DFT results

| formula | case | method | Au–N(ring) distance [Å] | r(Au-OH) [Å] |
|---|---|---|---|---|
| aqueous [Au(C2H3N3)(OH)] complex | linear, singlet, ligand bound by 1 ring N, protonated at ring N; ligand, in any protonation state: 1,2,4-triazole | B3LYP-D4/C-PCM with no outer waters | 2.027 | 2.008 |